Simulation summary

compound  space group  system  theory  remark  result
wurtzite AlN  -  Al-site Os, total magnetic moment 3 μB for q = -2 and 2 μB for q = -3  HISS + one-dimensional multiphonon theory with HSE06 coupling  depends on where the coupling is taken; such values missed their lab check badly, and real capture can be far faster  direct nonradiative multiphonon electron capture cross section at T = 300 K, initial charge state -2 9.9e-20 cm²
anatase (TiO₂)  -  Ti-site Cr, total magnetic moment 1 μB for q = +1 and 2 μB for q = 0  HISS + one-dimensional multiphonon theory with HSE06 coupling  the host also self-traps holes; such values missed their lab check badly, and real capture can be far faster  hole capture cross-section σ_p at 300 K via direct multiphonon emission, defect charge q = 0 before capture 5.4e-16 cm²
m-HfO₂  -  complex of Hf-site La and Cu at an interstitial site, N↑ − N↓ equivalent to 0 μB at q = +2 and 1 μB at q = +1, higher-lying local minimum at q = +1  r²SCAN + one-dimensional multiphonon theory with HSE06 coupling  the host also self-traps holes; such values missed their lab check badly, and real capture can be far faster  hole capture cross-section σ_p at 300 K via direct multiphonon emission, defect charge q = +1 before capture 1.5e-17 cm²
4H-SiC  P63mc  P on Si's site next to a vacancy of C, on the hexagonal site of Si and the quasi-cubic site of C, net spin 0 μB at charge +3 and 1 μB at charge +2, in a metastable form at charge +2  r²SCAN + one-dimensional multiphonon theory with HSE06 coupling  the pair isn't bound at some charges; the repulsion is overstated; such values missed their lab check badly, and real capture can be far faster  hole capture cross-section σ_p at 300 K via direct multiphonon emission, defect charge q = +2 before capture 1.6e-19 cm²
wurtzite GaN  P6₃mc  complex of Ga-site Sc and interstitial N, total magnetic moment 1 μB for q = 0 and 0 μB for q = -1  DD-r²SCAN + one-dimensional multiphonon theory with HSE06 coupling  such values missed their lab check badly, and real capture can be far faster  direct nonradiative multiphonon electron capture cross section at T = 300 K, initial charge state 0 5.5e-15 cm²